Simulation summary

r²SCAN on HSE06 geometries predicts that the Si_Hf–Vac_O center in o-hafnium oxide (Pca2₁) (charge +1, spin 1/2, on the O site with 4 Hf at a mean 2.18 Å, about C1 symmetry, nucleus: Si with 5 O at 1.74 to 1.86 Å, part of the defect, 3.77 Å from the atom with the most spin) (remark: the electron may be partly the host's own) has a local spin population from Voronoi analysis of 0.001 electrons.